Calculated properties

Task: estimate the r2SCAN + harmonic transition-state theory result for a Ga dangling bond back-bonded to three N atoms near the interface of SiO₂ on the polar faces of Al₀.₂₅Ga₀.₇₅N (0.6 Å into the Al0.25Ga0.75N from interface 1, the metal face, (0001), of Al0.25Ga0.75N against SiO2, total charge 0, reaction: among the atoms of Ga• + H2S, a step that breaks Ga-O and S-H and forms Al-S, Ga-O and O-H) (remark: one path at one site in one model; a more direct path may be much lower; only H's modes are counted; no tunnelling; not checked against measurements).
Answer: kH/kD for the forward reaction at 125 °C 3.8, kH/kD for the forward reaction at 400 °C 2.2, deuterium kinetic isotope effect (kH/kD) for the backward reaction at 125 °C 6.5 and deuterium kinetic isotope effect (kH/kD) for the backward reaction at 400 °C 3.0

Q: What does r2SCAN+rVV10 + harmonic transition-state theory give for a singly coordinated O bonded to one Al near the a-Al₂O₃/monolayer MoS₂ interface (0.9 Å into the amorphous Al2O3 from interface 2, total charge 0, reaction: O-H + H′2 → O-H′ + HH′) (remark: one path at one site in one model; only H's modes are counted; no tunnelling; not checked against measurements)?
A: The kH/kD for the forward reaction at 125 °C is 1.0, the kH/kD for the forward reaction at 400 °C is 1.4, the deuterium kinetic isotope effect (kH/kD) for the backward reaction at 125 °C is 1.0 and the deuterium kinetic isotope effect (kH/kD) for the backward reaction at 400 °C is 1.4.

Task: estimate the r2SCAN + harmonic transition-state theory result for an N(Si)2(Al) dangling-bond defect near the interfaces of Si₃N₄ with the polar faces of Al₀.₂₅Ga₀.₇₅N (1.2 Å into the amorphous Si3N4 from interface 1, the metal face, (0001), of Al0.25Ga0.75N against Si3N4, total charge 0, reaction: N-H → bare N + H on a nearby anion) (remark: one path at one site in one model; only H's modes are counted; no tunnelling; not checked against measurements).
Answer: kH/kD for the forward reaction at 125 °C 3.8, kH/kD for the forward reaction at 400 °C 2.3, deuterium kinetic isotope effect (kH/kD) for the backward reaction at 125 °C 4.0 and deuterium kinetic isotope effect (kH/kD) for the backward reaction at 400 °C 2.4

Q: What does r2SCAN + harmonic transition-state theory give for an O vacancy near the o-HfO₂(100)/a-SiO₂ interface (1.8 Å into the orthorhombic HfO2 from interface 1, total charge 0, reaction: the O vacancy + H2 → 2 H on its cations) (remark: one path at one site in one model; an end point may not be fully relaxed; more than one step, with one saddle converged; only H's modes are counted; no tunnelling; not checked against measurements)?
A: The kH/kD for the forward reaction at 125 °C is 2.3 and the kH/kD for the forward reaction at 400 °C is 2.2.

Q: What does r2SCAN + harmonic transition-state theory give for a regular near-interface Si-N bond for nitrided SiO₂ on polar-face 4H-SiC (0.3 Å into the amorphous SiO2 from interface 1, the Si face, (0001), of 4H-SiC against nitrided SiO2, total charge 0, reaction: Si-N + NH3 → Si-NH2 + H-N) (remark: one path at one site in one model; more than one step, with one saddle converged; only H's modes are counted, with one too many at the saddle; no tunnelling; not checked against measurements)?
A: The kH/kD for the forward reaction at 125 °C is 1.2, the kH/kD for the forward reaction at 400 °C is 1.1, the deuterium kinetic isotope effect (kH/kD) for the backward reaction at 125 °C is 1.0 and the deuterium kinetic isotope effect (kH/kD) for the backward reaction at 400 °C is 1.0.

Task: estimate the r2SCAN + harmonic transition-state theory result for an O vacancy near the interface of amorphous SiO2 on β-Ga2O3(-201) (1.7 Å into the β-Ga2O3 from interface 1, total charge +1, reaction: H in the O vacancy → the vacancy + H on a nearby anion) (remark: one path at one site in one model; only H's modes are counted; no tunnelling; not checked against measurements).
Answer: kH/kD for the forward reaction at 125 °C 1.9, kH/kD for the forward reaction at 400 °C 1.6, deuterium kinetic isotope effect (kH/kD) for the backward reaction at 125 °C 4.2 and deuterium kinetic isotope effect (kH/kD) for the backward reaction at 400 °C 2.4